{"formula": "PtAl2", "sg": "I4/mcm", "case": "(100) surface, 12.2 Å film", "xc": "r2SCAN meta-GGA", "density of states within about 0.2 eV of the Fermi level [states/eV per atom]": 0.374}
{"formula": "PtIrGeSi", "sg": "No. 31", "case": "(100)-oriented surface, 5.4 Å thick film", "xc": "GGA-PBE", "density of states within about 0.2 eV of the Fermi level [states/eV per atom]": 0.486}
{"formula": "PtPdSi2", "sg": "No. 26", "case": "(010)-oriented surface, 12.2 Å thick film", "xc": "GGA-PBE", "density of states within about 0.2 eV of the Fermi level [states/eV per atom]": 0.479}
{"formula": "MoCoNiCu", "sg": "No. 119", "case": "(100)-oriented surface, 7.2 Å thick film", "xc": "AM05", "density of states within about 0.2 eV of the Fermi level [states/eV per atom]": 1.042}
{"formula": "Li2GaPTe", "sg": "No. 123", "case": "(110)-oriented surface, 7.6 Å thick film", "xc": "r2SCAN+D3(BJ)", "remark": "doubtful", "density of states within about 0.2 eV of the Fermi level [states/eV per atom]": 0.310}
{"formula": "WC-type MoP", "case": "(11-20)-oriented surface, 9.7 Å thick film", "xc": "WC", "density of states within about 0.2 eV of the Fermi level [states/eV per atom]": 0.899}
{"formula": "ZrTi2NbN4", "sg": "No. 160", "case": "(11-20)-oriented surface, 4.6 Å thick film", "xc": "GGA-PBE", "density of states within about 0.2 eV of the Fermi level [states/eV per atom]": 0.584}
{"formula": "LiAg2", "case": "(001) film, about 14 Å thick ({0001} on the underlying hexagonal axes), with Cd for the outermost Ag", "xc": "GGA-PBEsol", "density of states within about 0.2 eV of the Fermi level [states/eV per atom]": 0.378}
{"formula": "ordered Ta0.2Nb0.8Ru", "sg": "No. 12", "case": "(100)-oriented surface, 19.9 Å thick film", "xc": "GGA-PBEsol", "density of states within about 0.2 eV of the Fermi level [states/eV per atom]": 0.663}
{"formula": "NiAl4", "sg": "No. 87", "xc": "PBE+D2", "density of states within about 0.2 eV of the Fermi level [states/eV per atom]": 0.401}
{"formula": "alpha-Ti", "sg": "No. 194", "case": "(0001)-oriented surface, 13.9 Å thick film", "xc": "r2SCAN meta-GGA", "density of states within about 0.2 eV of the Fermi level [states/eV per atom]": 1.362}
{"formula": "PdNiGaAs", "sg": "No. 31", "case": "(010)-oriented surface, 16.9 Å thick film", "xc": "r2SCAN+rVV10", "density of states within about 0.2 eV of the Fermi level [states/eV per atom]": 0.425}
{"formula": "IrAl", "case": "slab model of the (110) surface, about 11 Å thick, with zirconium in place of the outermost aluminum", "xc": "GGA-PBE", "density of states within about 0.2 eV of the Fermi level [states/eV per atom]": 0.489}
{"formula": "ordered Ba0.75Sr0.25", "sg": "No. 225", "xc": "rSCAN", "density of states within about 0.2 eV of the Fermi level [states/eV per atom]": 1.368, "mean Fermi velocity [10⁵ m/s]": 2.766}
{"formula": "DyMn2Si2", "sg": "No. 139", "xc": "LDA+U", "density of states within about 0.2 eV of the Fermi level [states/eV per atom]": 1.422, "spin polarisation near the Fermi level [%]": -55.30, "largest spin moment on one atom [μB]": 4.453}
{"formula": "W2MoSi6", "sg": "No. 12", "case": "(001)-oriented surface, 8.9 Å thick film", "xc": "r2SCAN meta-GGA", "density of states within about 0.2 eV of the Fermi level [states/eV per atom]": 0.413}
{"formula": "TaZrS4", "sg": "No. 10", "case": "freestanding sheet, 2 ML", "xc": "r2SCAN+rVV10", "density of states within about 0.2 eV of the Fermi level [states/eV per atom]": 0.357}
{"formula": "MnP-type PtSi", "case": "(001)-oriented surface, 5.9 Å thick film", "xc": "optB88-vdW", "density of states within about 0.2 eV of the Fermi level [states/eV per atom]": 0.530}
{"formula": "TiSi2-type TiGe2", "case": "(100)-oriented surface, 6.3 Å thick film", "xc": "GGA-PBE", "density of states within about 0.2 eV of the Fermi level [states/eV per atom]": 0.912}
{"formula": "PdSn4", "sg": "No. 68", "case": "(110)-oriented surface, 8.6 Å thick film", "xc": "GGA-PBE", "density of states within about 0.2 eV of the Fermi level [states/eV per atom]": 0.462}
{"formula": "C49 ZrSi2", "xc": "DFT-LDA", "density of states within about 0.2 eV of the Fermi level [states/eV per atom]": 0.225}
{"formula": "RhNiAl2", "sg": "No. 123", "case": "(110)-oriented surface, 8.3 Å thick film", "xc": "GGA-PBEsol", "density of states within about 0.2 eV of the Fermi level [states/eV per atom]": 0.393}
{"formula": "TaB", "case": "(001) film, about 8 Å thick", "xc": "r2SCAN meta-GGA", "density of states within about 0.2 eV of the Fermi level [states/eV per atom]": 0.218}
{"formula": "FeNi2", "sg": "No. 139", "xc": "GGA-PBE", "density of states within about 0.2 eV of the Fermi level [states/eV per atom]": 0.822, "mean Fermi velocity [10⁵ m/s]": 3.660, "spin polarisation near the Fermi level [%]": -58.84, "largest spin moment on one atom [μB]": 2.645}